| Crystal | Space group | System | Method | Remark | Minimum optical phonon frequency ω_min at the Γ point (imaginary modes negative) [cm⁻¹] |
|---|---|---|---|---|---|
| Ti3NbO8 | P-4m2 | - | MACE-MPA-0 (machine-learned potential) | - | -84.78 |
| cubic InF₃ (indium trifluoride) | Pm3̄m | -3% equibiaxial strain in (110), other strain components zero | PBE | - | 51.32 |
| rhombohedral CoPt₂Fe | R3̄m | - | EAM (force field) | - | 50.91 |
| orthorhombic SnGeO₄ | Cmmm | +0.8% strain applied along the [100] axis | PET-MAD-S 1.6+D3(BJ) (machine-learned potential) | - | 133.9 |
| delafossite CuScO2 | R-3m | - | PBE | - | 133.1 |
| zinc-blende ZnS | - | -1.6% strain applied along the [001] axis | Stillinger-Weber (force field) | - | 473.8 |
| VSe2 | - | sheet | CHGNet 0.3.0 (machine-learned potential) | - | 61.38 |
| Si2N2O | Cmc21 | -2% uniaxial strain along [100] | PET-MAD-S 1.6+D3(BJ) (machine-learned potential) | - | 182.1 |
| tetragonal Sc₅GaN₆ | P4/mmm | - | PBEsol | - | -48.85 |
| hexagonal TiS (titanium monosulphide) | P6̄m2 | +2% strain along the [0001] axis, no transverse cell relaxation | GFN1-xTB (tight binding) | - | 232.8 |
| tetragonal CoIr₂NiAl₄ | I4mm | - | SevenNet-l3i5 (machine-learned potential) | doubtful: it relaxed to a cell whose proportions differ from the given one's by over 8% | 94.07 |
| orthorhombic BPS₄ (boron thiophosphate) | I222 | +3.6% (001) biaxial strain | PBEsol+D3 | - | 91.11 |
| rhombohedral GaAlP₂ | R3m | - | GFN1-xTB (tight binding) | - | 82.46 |
| Cd5S2Se2Te | I-4m2 | - | PET-OMat-S (machine-learned potential) | - | 31.48 |
| SnGa₂Te₄ | - | freestanding sheet | PET-OMat-S (machine-learned potential) | - | -32.91 |
| cubic HfW | Pm3̄m | +2.4% equibiaxial strain in (110), other strain components zero | PET-OMAD-S (machine-learned potential) | - | 150.2 |
| TaAs | P-6m2 | -1.5% biaxial strain in the (0001) plane | PBE | - | 239.0 |
| orthorhombic GeHfO₃ | Amm2 | - | PET-OMat-S (machine-learned potential) | - | -217.4 |
| tetragonal BaSrHfSnO₆ | I4̄ | - | SevenNet-l3i5 (machine-learned potential) | - | -40.10 |
| InAlAsP | P3m1 | - | r2SCAN | - | 64.86 |
| MoSSe | - | freestanding sheet, biaxial in-plane strain ε = -1.5% | r2SCAN | - | 135.5 |
| NiAs-type aluminum monophosphide | P6₃/mmc | +0.5% (0001) biaxial strain | GFN1-xTB (tight binding) | - | 143.0 |
| trigonal Ti₃CN₂ | P3̄m1 | +0.5% (0001) biaxial strain | GFN1-xTB (tight binding) | - | 119.4 |
| tetragonal RuCuAl₂ | P4/mmm | - | PET-OMat-S (machine-learned potential) | - | 141.4 |